First-principles data

| crystal | space group | system | theory | average volume per atom [Å³/atom] |
|---|---|---|---|---|
| intermetallic Ag5CuSn2 | Pm | +1% [010] uniaxial strain | r²SCAN | 18.1 |